{"formula": "tetragonal LaMgAsO", "sg": "P4/nmm", "xc": "HSE06", "average volume per atom [Å³ per atom]": 20.4}
{"formula": "cubic ScHO", "sg": "F-43m", "case": "temperature: 300", "xc": "HSE06", "lattice thermal conductivity along the c axis at 300 K (BTE, HSE06) [W/(m K)]": 23.70}
{"formula": "rocksalt titanium nitride", "xc": "r²SCAN", "ΔR between polarizations at 633 nm [points]": 0}
{"formula": "cubic TiNbRu2 (331)", "sg": "Fm-3m", "xc": "PBEsol", "work function Φ [eV]": 4.12}